Q: What does isotropic Eliashberg theory in PBEsol, with spin-orbit coupling give for D022 TaPt₃?
A: The superconducting transition temperature from isotropic Eliashberg theory including spin-orbit coupling is 0.0 K.

Task: estimate the isotropic Eliashberg theory in PBEsol, with spin-orbit coupling result for OsSb₃ in Im3̄.
Answer: superconducting transition temperature from isotropic Eliashberg theory including spin-orbit coupling 7.4 K